First-principles data

SnGe₁₁ in No. 21
functional: PET-OMat-S (machine-learned potential)
volume per atom: 25.0 Å3/atom

Sc2Zr3Co2 in C2/m, at 3 GPa
functional: r2SCAN
a: 10.98 angstrom
b-axis length: 3.293 angstrom
cell length c: 8.053 angstrom
crystal density: 6.014 g/cm3
average nearest-neighbour interatomic distance: 2.575 angstrom
shortest Zr–X distance (X in the first shell): 2.521 angstrom

Al₇AsSb₆ in No. 119
functional: PET-OMAD-S (machine-learned potential)
minimum optical phonon frequency ω_min at the Γ point (imaginary modes negative): 42.29 1/cm

Cu₆HfSb in No. 123
functional: N12
enthalpy of formation: -0.01 eV per atom

Cu₃SbTe₄ in No. 25, Aem2 ordering
functional: v2-sregTM
density of states within about 0.4 eV of the Fermi energy: 0.467 states/eV per atom

Zr2TiVS8 in P-3m1, at 1 GPa
functional: r2SCAN+D3(BJ)
largest atomic spin magnetic moment: 1.309 μ_B

L12 AgCu₃
functional: EAM (force field)
shear modulus (VRH average): 20.07 GPa
modulus of elasticity (Hill average): 56.67 GPa
second-order elastic constant C11: 116.1 GPa
second-order elastic constant C12: 102.9 GPa
second-order elastic constant C44: 40.38 GPa
Voigt-Reuss-Hill Poisson ratio ν_VRH: 0.412

HgIr₇ in No. 225, ε_biax = -1.5% in the (111) plane, all other strains zero
functional: MS2
density of states within about 0.2 eV of the Fermi energy: 0.957 states/eV per atom
energy relative to the unstrained structure: 18.20 meV/atom
mean in-plane stress σ∥ (positive = tensile): -13.81 GPa

Cr₃TiC₂N₂ in No. 12
functional: PET-OMat-S (machine-learned potential)
remark: without LO-TO splitting
highest phonon wavenumber at q = 0 (without LO–TO splitting): 695 1/cm

Sn₄Ni₈CaSr in No. 97, biaxially strained by +2.4% in the (110) plane
functional: r2SCAN
a: 7.730 angstrom
cell length c: 7.937 angstrom
crystal density: 7.518 g/cm3
average nearest-neighbour interatomic distance: 2.588 angstrom
shortest Ca–X distance (X in the first shell): 2.984 angstrom
maximum first-shell bond length around calcium: 3.135 angstrom

BaSrCa2As2O in I4mm
functional: HSE06
calculated minimum direct band gap: 1.464 eV
orientationally averaged effective hole mass (harmonic average): 0.320 m_e

ordered SnSe₀.₂₅S₀.₇₅ in No. 8, Cm atomic arrangement with 40% mixed pairs
functional: r2SCAN+rVV10
a: 8.605 angstrom
b-axis length: 8.108 angstrom
cell length c: 6.202 angstrom
crystal density: 5.409 g/cm3
average nearest-neighbour interatomic distance: 2.649 angstrom

CdGeTe in No. 156
functional: r2SCAN+rVV10
volume per atom: 25.4 Å3/atom

Pd₂PtLi in No. 123, lattice parameters set to MgPtPd₂ values
functional: r2SCAN
density of states within about 0.2 eV of the Fermi energy: 0.856 states/eV per atom
avg. Fermi velocity vF: 3.547 10⁵ m/s
shear modulus (VRH average): 44.35 GPa
modulus of elasticity (Hill average): 117.0 GPa
second-order elastic constant C11: 144.4 GPa
second-order elastic constant C12: 77.60 GPa

Mn7Pb in Fm-3m
functional: PET-OMat-S (machine-learned potential)
volume per atom: 13.3 Å3/atom

Bi₂SnHg in No. 59
functional: MACE-MPA-0 (machine-learned potential)
remark: without LO-TO splitting
highest phonon wavenumber at q = 0 (without LO–TO splitting): 101 1/cm

Al₂In₂ScAs₅ in No. 160
functional: r2SCAN
orientationally averaged effective hole mass (harmonic average): 0.243 m_e

Sn₈PtCo in No. 21
functional: r2SCAN
density of states within about 0.2 eV of the Fermi energy: 0.389 states/eV per atom

Ga₂Mn₂Y₂B in No. 12, biaxially strained by +0.5% in the (100) plane
functional: HISS
remark: doubtful: it relaxed to a cell whose proportions differ from the given one's by over 8%
density of states within about 0.2 eV of the Fermi energy: 0.254 states/eV per atom
energy relative to the unstrained structure: 0.456 meV/atom
mean in-plane stress σ∥ (positive = tensile): 0.918 GPa

Cd₃Be₂SSe₄ in No. 119, ε_biax = +3% in the (001) plane, all other strains zero
functional: r2SCAN
conduction-band effective mass: 0.15 m_e

Zr₆GeSb in No. 200
functional: LDA
density of states within about 0.2 eV of the Fermi energy: 1.285 states/eV per atom

chalcopyrite CdSiAs2 in I-42d
functional: r2SCAN
second-order elastic constant C33: 88.63 GPa
second-order elastic constant C44: 47.57 GPa
Voigt-Reuss-Hill Poisson ratio ν_VRH: 0.283
vL (polycrystal): 4.771 km s⁻¹
polycrystalline shear wave velocity: 2.626 km s⁻¹
Debye temperature from elastic wave velocities: 302.3 K

RaPtCl6 in R-3m
functional: r2SCAN
volume per atom: 26.8 Å3/atom

cubic VSrO₃
functional: r2SCAN+rVV10
density of states within about 0.2 eV of the Fermi energy: 0.325 states/eV per atom

Al₂PtCo in No. 1
functional: SevenNet-l3i5 (machine-learned potential)
shear modulus (VRH average): 58.40 GPa
modulus of elasticity (Hill average): 157.5 GPa
highest Γ-point phonon frequency of the simulation cell: 385.4 1/cm
energy relative to the ordered P21 structure: 0.905 meV/atom
Voigt-Reuss-Hill Poisson ratio ν_VRH: 0.348
vL (polycrystal): 5.130 km s⁻¹

Ni₁₂PtFe₃ in No. 123
functional: HSE06
volume per atom: 11.5 Å3/atom

NbBiO₄ in No. 36
functional: HSE06
maximum first-shell bond length around bismuth: 2.791 angstrom

SnZnMn₆ in No. 6
functional: r2SCAN
volume per atom: 15.7 Å3/atom

HfB₁₂ in No. 225
functional: SCAN+rVV10
volume per atom: 7.6 Å3/atom

Al₃InP₂SbAs in No. 8, ε_biax = +2% in the (100) plane, all other strains zero
functional: PBEsol
conduction-band effective mass: 0.12 m_e

PbMn₄Sc₄Si₃ in No. 107, (110)-layered antiferromagnetic order
functional: HSE06
density of states within about 0.4 eV of the Fermi energy: 0.429 states/eV per atom
largest atomic spin magnetic moment: 4.198 μ_B
E − EFM (FM-initialized reference): 79.10 meV per Mn atom

AgTa₃ in No. 223
functional: LDA
density of states within about 0.2 eV of the Fermi energy: 1.377 states/eV per atom